When NaLiLaScTe4 (P2/m, no. 10) is calculated with PBEsol, the bulk modulus is 34 GPa.
When Y3PS2 (Immm, no. 71) is calculated with LDA (remark: without LO-TO splitting), the highest zone-center phonon is 332 cm-1.
When NbRhCo2Ni2 (Imm2) is calculated with PBEsol, the volume is 11.9 Å³/atom.
We ran HSE06 on YAg3Ge (P4mm, no. 99) and found that its formation energy is -0.25 eV/atom.